Simulation summary

| Compound | Symmetry | Case | Functional | Remark | Electron affinity (EA) [eV] | expt. |
|---|---|---|---|---|---|---|
| Ga₃Te₂Se | - | sheet | PBE+D4 | doubtful | 3.4 | - |
| NiClI | R3m, no. 160 | sheet, 1 ML | PBE+D3(BJ) | doubtful | 4.7 | - |
| PtSeTe | P3m1, no. 156 | sheet, 1 ML | PBE+D3(BJ) | doubtful | 3.8 | - |
| fluorite cadmium fluoride | Fm3̄m, no. 225 | (110) surface plane, 7.7 Å thin film | GGA-PBE | - | 4.7 | CdF2 (fluorite, Fm-3m): electron affinity 4 eV (single crystal, photoemission yield) |
| wolframite-type ScNbO4 | P2/c | (001) surface, 10.1 Å film | GGA-PBE | - | 3.7 | - |
| ZnI₂O₆ | P3, no. 143 | sheet, 2-layer | PBE+D3 | doubtful | 2.4 | - |
| cubic strontium fluoride | - | (111) surface plane, 10.1 Å thin film | PBEsol+D3(BJ) | - | 1.4 | - |
| Na₃Li₃Cl₄I₂ | P2/m, no. 10 | (110) surface plane, 6.9 Å thin film | GGA-PBE | - | 1.6 | - |